Computed values

r²SCAN gives the tetragonal P42/nmc phase of ZrO₂ with 12.5% Ce on cation sites, the dopants filling neighbouring cation planes one after another, planes normal to the polar phase's b axis (Zr₂₈Ce₄O₆₄ supercell, cell shape and volume relaxed to zero stress) (remark: the same calculation in r2SCAN+rVV10 missed its lab check) an energy relative to the polar Pca21 phase of 11.1 meV per formula unit.
r²SCAN gives an O atom (bonded to 1 In and 2 Ga; 2.64 Å from the defect) at an O vacancy holding one H (charge +1; as H on metal; the missing O was bonded to 3 In and 1 Ga; nearest metals Ga at 1.9 Å, In at 2.2 Å, In at 2.5 Å, In at 2.8 Å and In at 3.2 Å) in amorphous oxide of In and Ga in the atomic ratio 1:1 (remark: not checked against measurements; a learned potential made the glass; without the cell's charged background, about 0.2 eV higher per unit of positive charge; with the core hole its sign may differ) an initial-state O 1s binding-energy shift (relative to its element's mean in the defect-free film) of 0.08 eV and an initial-state O 1s binding-energy shift (relative to the same atom without the defect) of 0.08 eV.
r²SCAN gives the complex formed by a carbon-for-oxygen substitution and an interstitial hydrogen atom (C_O–Hᵢ) in low quartz (SiO₂) (net charge -1 e) (remark: such values missed their lab check; the frozen core may make Si's shifts 10 to 20% too large) an initial-state Si 2p binding-energy shift from the perfect crystal (mean over 2 atoms 2.0 Å from the defect's centre) of -2.29 eV, an initial-state Si 2p binding-energy shift from the perfect crystal (one atom 3.1 Å from the defect's centre) of -0.70 eV and an initial-state Si 2p binding-energy shift from the perfect crystal (one atom 3.5 Å from the defect's centre) of -0.59 eV.
r²SCAN with semicore states gives an O atom (bonded to 1 In, 1 Ga and 1 Zn at 1.85 to 2.07 Å) in amorphous InGaZnO₄ cooled from the melt at 270 K/ps (melt-quench model no. 5, without defects) (remark: such values missed their lab check; a learned potential made the glass) a quadrupole coupling C_Q of ¹⁷O of 4.44 MHz.
transition-state theory on rev-vdW-DF2//r²SCAN+rVV10 gives the reaction [C6H6N]* + RuCp2 → C5H5* + [C6H6N]Ru(C5H5) (RuCp2 = bis(cyclopentadienyl)ruthenium) at a full inhibitor layer of aniline (bound by aniline → C6H6N* + ½ H2; 4.5 per nm²), less one molecule per cell, on pristine TiN(100) (10 Pa gas pressure, 1.78 nm² cell) (remark: not checked against measurements; from a constrained structure, not a true saddle; the final products' energy is unknown; with estimated vibrations) a log10 of the net rate per site in s⁻¹, ignoring competing reactions (150 °C) of -46.2, a log10 of the net rate per site in s⁻¹, ignoring competing reactions (250 °C) of -37.0 and a log10 of the net rate per site in s⁻¹, ignoring competing reactions (350 °C) of -30.9.
r²SCAN gives a Si dangling bond (back-bonded to two Ge and one O) near the HfO₂/SiO₂/Si₀.₇₅Ge₀.₂₅(001) interface with Si₀.₇₅Ge₀.₂₅ strained to Si (0.4 Å into the Si0.75Ge0.25 from interface 4, the lower (001) face of Si0.75Ge0.25 against SiO2, total charge 0, reaction: among the atoms of Si• + H2S, a step that breaks Hf-S and forms Si-S and Hf-H) (remark: one path at one site in one model; a more direct path may be much lower; not checked against measurements) a forward barrier of 0.60 eV and a reverse barrier of 0.18 eV.
ωB97M-V/SMD//B3LYP-D4 gives the aqueous cleavage of the Si-O bond of SiF-O at a corner of the cage Si4O6, whose other corners bear H (a cluster model of SiO2) by water (associative mechanism, in pure water, 3 extra water molecules treated explicitly) (remark: this method missed its lab check) a gas-phase electronic part of the Gibbs energy barrier at 25 °C of -25.8 kJ/mol, a continuum solvation part of the Gibbs energy barrier at 25 °C of 7.1 kJ/mol, a zero-point part of the Gibbs energy barrier at 25 °C of 4.7 kJ/mol, a thermal enthalpy part of the Gibbs energy barrier at 25 °C of 1.8 kJ/mol and an entropic (-TΔS) part of the Gibbs energy barrier at 25 °C of 41.7 kJ/mol.
r²SCAN with half a core hole predicts that an O atom (neighbours Ga at 1.85 Å (which has 4 O), Zn at 1.90 Å (4 O), Ga at 1.90 Å (4 O)) in non-crystalline In–Ga–Zn oxide with [In]:[Ga]:[Zn] = 1:3:6 (no defects, quench #4, broadening = 1 eV, energy calibrated to expt. ZnO peak) (remark: such values missed their lab check; a learned potential made the glass) has an onset of the O K-edge absorption (where the cross-section reaches 0.25 Mb) of 532.63 eV, a centroid of the O K-edge absorption (over 528 to 548 eV) of 539.18 eV and a peak energy of the O K-edge absorption (the only peak) of 536.8 eV.
RPBE//rev-vdW-DF2 gives the reaction Mo((CH3)3CN)* → Mo(CH3C(CH2)(CH3)N)* + H* on Mo(110) (remark: a bond is so stretched that an adsorbate may be little more than its pieces; a ligand is bound by another atom than usual; the barrier may be too low, as DFT didn't follow the whole path) an activation barrier from the adsorbed reactant of 0.82 eV.
r²SCAN+rVV10 gives Te-doped orthorhombic Pbcn HfO₂ with 6.25% of cation sites doped (relaxed lattice parameters and positions (zero stress), one Hf₃₀Te₂O₆₄ SQS, no configurational averaging) a volume per cation site of 36.71 Å³.
HSE06-D3(BJ)//r²SCAN+rVV10 predicts that the reaction O-H* + Mo(PhEt)2 → O-Mo(PhEt)(PhEt·H)* (Mo(PhEt)2 = bis(ethylbenzene)molybdenum) on a-Ta₂O₅ (4.7 OH/nm²) (A = 1.27 nm² per cell) (remark: r2SCAN+rVV10 missed its lab check on barriers; a lower path may exist; crowded by its periodic images; one patch of a glass that a learned potential made; the slab has a lower form) has an activation barrier (from the adsorbed state) of 1.35 eV and a transition-state energy (relative to the separated reactants) of -0.29 eV.
HSE gives a C vacancy close to the SiO₂/4H-SiC interface, SiO₂ covering both polar faces of the 4H-SiC (3.8 Å beneath the SiO₂-covered (0001) Si face of 4H-SiC, interface 1, site coordinated to 4 Si) (remark: one site in one model) a net spin moment (charge state +1) of 1 μB, a shortest distance across the vacancy, Si-Si (charge state +1) of 3.13 Å and a largest Hirshfeld spin of one atom, on Si (charge state +1) of 0.32 μB.
r²SCAN+rVV10 predicts that Cd adatom on a free-standing graphene monolayer with one missing C atom (at its adsorption site) (remark: this method missed its lab check) has a distance from the sheet's mid-plane of 2.25 Å.
r²SCAN gives a Ga atom (neighbours O at 1.89, 1.91, 1.97 and 2.07 Å; H at 1.60 Å; nearest metal Ga at 2.93 Å; 1.6 Å from the defect) at an O vacancy holding two H (charge 0; as two H on metals; the missing O was bonded to 3 Ga; nearest metals Ga at 1.7 Å, Ga at 1.9 Å, Ga at 2.1 Å, Ga at 2.9 Å and Ga at 3.2 Å) in a-Ga₂O₃ (remark: not checked against measurements; a learned potential made the glass; with the core hole its sign may differ) an initial-state Ga 1s binding-energy shift (relative to its element's mean in the defect-free film) of 0.40 eV and an initial-state Ga 1s binding-energy shift (relative to the same atom without the defect) of 0.40 eV.
GGA-PBEsol gives adsorbed Sn cluster of size n = 3 on Cu(111) (most stable structure located, not reacted with the substrate) (remark: the same calculation in r2SCAN+rVV10 missed its lab check) a binding energy per atom against isolated adatoms (positive if bound) of 0.30 eV and an energy to detach one atom as an isolated adatom of 0.53 eV.
PBE0-D3(BJ)//ωB97X-D3(BJ) predicts that gas-phase dissociative attachment (e + Pt(CO)₂(OH₂) → H₂O + Pt(CO)₂⁻) (remark: not checked against measurements) has a thermochemical threshold energy at 0 K of -0.93 eV.
transition-state theory on optB88-vdW//r²SCAN+rVV10 predicts that tricarbonyl(cycloheptatriene)molybdenum adsorbed on a full inhibitor layer of aniline (bound by aniline + OH* → C6H6N* + H2O; 4.5 per nm²) on amorphous Al2O3 with 7.2 OH per nm² (1.11 nm² cell) (remark: not checked against measurements; one patch of a glass that a learned potential made; the slab has a lower form; with estimated vibrations) has a log10 of the rate constant of molecular desorption in s⁻¹ (150 °C) of 10.5, a log10 of the rate constant of molecular desorption in s⁻¹ (250 °C) of 11.9 and a log10 of the rate constant of molecular desorption in s⁻¹ (350 °C) of 12.9.
r²SCAN+rVV10 gives (001)-oriented polar orthorhombic Hf₀.₅Zr₀.₅O₂ (space group Pca2_1) between short-circuited (110)-oriented tungsten electrodes (8 cation planes thick, ordered alloy, bcc W strained to fit the film, abrupt single-domain model, polarization counted from cubic fluorite, with Nb in place of all the outermost cations and 1/2 O added for each outermost cation at its top interface, polarized toward the top interface, at the interface that the polarization points toward) (remark: not checked against measurements) a distance from the film's outermost cations to the electrode's first plane of 2.56 Å, a buckling of the electrode's first plane of 0.40 Å, a Bader charge of the nearer half of the electrode of 3.34 e/nm², a mean Bader charge of the film's outermost O of -1.19 e and a greatest height of the film's O beyond its outermost cations of 1.05 Å.
ωB97M-V//ωB97X-D3(BJ) predicts that the gas-phase dissociation InMe2(OH2)⁺ → InMe(OH2) + CH3⁺ (remark: not checked against measurements) has a dissociation energy at 0 K of 5.79 eV.
r²SCAN predicts that the hcp Ru (21-34) twin boundary has a shortest Ru-Ru distance of 2.41 Å.
r²SCAN gives an In atom (neighbours O at 2.10, 2.16, 2.19, 2.20 and 2.23 Å; nearest metal Zn at 2.95 Å; 2.63 Å from the defect) at an O vacancy holding one H (charge 0; as H on metal; the missing O was bonded to 1 In and 3 Zn; nearest metals In at 1.9 Å, Zn at 1.9 Å, In at 2.4 Å, In at 2.6 Å and Zn at 3.2 Å) in amorphous oxide of In and Zn in the atomic ratio 1:2 (remark: not checked against measurements; a learned potential made the glass; it may ionize in a larger cell; this method's Ga and In couplings were 30 to 70% too small in two measured radicals; the isotropic part lacks core polarization; this form is never the stable one in HSE06) an isotropic ¹¹⁵In hyperfine coupling of 48.0 MHz, a principal ¹¹⁵In hyperfine value (smallest in size) of 45.0 MHz, a principal ¹¹⁵In hyperfine value (middle in size) of 45.5 MHz and a principal ¹¹⁵In hyperfine value (largest in size) of 53.6 MHz.
HSE gives Sb on N's site in beta-Si3N4 (P63/m) (on the N site with 3 Si neighbours at a mean 1.74 Å, net spin 1 μB at charge -1 and 0 μB at charge -2, in a metastable form at charge -2) (remark: it has rearranged away from the named sites; one charge is never the lowest (negative U)) a transition level above valence band (-1/-2) of 4.55 eV and a transition level below conduction band (-1/-2) of 1.22 eV.
DFT-LDA gives P21/c HfO₂ with 9.38% of the cations replaced by Mn, charge-balanced by O vacancies at 4.69% site concentration (relaxed lattice parameters and positions (zero stress), one Hf₂₉Mn₃O₆₁ SQS, no configurational averaging) (remark: not checked against measurements) a mean optical permittivity of 5.04.
rev-vdW-DF2 gives cyclo[CCCHCHCH]* -> CHCHCCCH* on Co/Si-terminated CoSi(100) (remark: this method missed its lab check; the saddle has no imaginary mode on a rigid slab) an activation barrier from the adsorbed reactant of 1.25 eV.